Crystal; Symmetry; System; Method; Remark; Result
orthorhombic AuKSe; No. 63; (010) facet, thickness t = 4.1 Å; WC; -; ionization potential 4.03 eV
Ac2FeN3; Immm; P substituting for N (next to 2 Fe), 1 in 18; MS-B86bl; doubtful: the moment doesn't fit the electron count, so bands are partly filled on this k-mesh; "computed widest DOS gap near the Fermi level E_F 0.264 eV; computed ε(lowest unoccupied) − ε(highest occupied) 0.000 eV"
trigonal AlGaNP; No. 156; (11-20) facet, thickness t = 3.5 Å; DFT-PBEsol; -; "avg. NN distance r_NN 1.919 angstrom; distance between the top and bottom atomic planes of the slab 2.744 angstrom; closest atom–atom distance 1.789 angstrom"
hexagonal In2Pd4YCa; No. 187; Ba_Ca, site fraction 1/4; SOGGA; -; DOS near E_F (about ±0.4 eV) 0.509 states/eV per atom
tetragonal BiIn4Ag15; No. 123; V_In (q = 0) (site 2 of 2), 40-atom host supercell, chemical potentials taken from the elemental phases; r2SCAN+SOC; doubtful: it includes the strain energy of another functional's geometry; defect formation enthalpy ΔH_f 0.86 eV
AuAg3In; R3m; (11-20) surface, 8.9 Å film; DFT-PBEsol; -; DOS near E_F (about ±0.2 eV) 0.381 states/eV per atom
monoclinic TaHfS2Se2; No. 12; two-dimensional (2D) nanosheet, N = 4 layers; r2SCAN+D3(BJ); -; "avg. NN distance r_NN 2.530 angstrom; vertical height h between the lowest and highest atoms 21.79 angstrom; average interlayer distance d 6.157 angstrom"
orthorhombic CuPd6Fe2; No. 69; (001) facet, thickness t = 11.6 Å; DFT-PBEsol; -; "DOS near E_F (about ±0.2 eV) 0.787 states/eV per atom; spin polarization ratio near the Fermi energy -61.87 %; largest atomic spin magnetic moment 3.378 Bohr magnetons"
tetragonal AlFe2; No. 141; (110) facet, thickness t = 5.0 Å; DFT-r2SCAN; -; "DOS near E_F (about ±0.2 eV) 0.519 states/eV per atom; spin polarization ratio near the Fermi energy -42.21 %; largest atomic spin magnetic moment 2.962 Bohr magnetons"
trigonal HfSc3C2Sb2; No. 156; (11-20) facet, thickness t = 6.7 Å; DFT-PBEsol; -; DOS near E_F (about ±0.2 eV) 0.416 states/eV per atom
monoclinic Zn2SrK2S4; No. 12; (010) facet, thickness t = 6.0 Å; DFT-r2SCAN; -; ionization potential 2.96 eV
monoclinic BGe5N8; No. 9; pair arrangement: intermediate; DFT-HSE06; doubtful: the moment doesn't fit the electron count, so bands are partly filled on this k-mesh; "computed widest DOS gap near the Fermi level E_F 3.273 eV; computed ε(lowest unoccupied) − ε(highest occupied) 0.000 eV; net μ_spin per cell 1 Bohr magnetons; largest atomic spin magnetic moment 0.310 Bohr magnetons"
SrSi2-type BaSi2; -; Tl_Si, site fraction 1/32; DFT-r2SCAN; doubtful: it includes the strain energy of another functional's geometry; substitution energy E_sub 0.80 eV
Ta2Mo3; P4/mmm; Nb substituting for Mo (site 2 of 4), 16.7% Nb; LDA+SOC; -; DOS near E_F (about ±0.4 eV) 0.749 states/eV per atom
cubic K2SiH6; No. 225; F_i (q = 0), 36-atom supercell; DFT-PBEsol; -; "computed widest DOS gap near the Fermi level E_F 1.454 eV; computed ε(lowest unoccupied) − ε(highest occupied) 0.000 eV"
In3Te; Pnma; (001) surface, 9.7 Å film; DFT-HSE06; -; computed VBM–CBM gap 0.00 eV